compound; symmetry; case; method; remark; surface energy [J/m2]
MoPt₃Pd₃; No. 176; (0001) surface, thickness t = 9.0 Å; HSE06; doubtful: it includes the strain energy of another functional's geometry; 1.76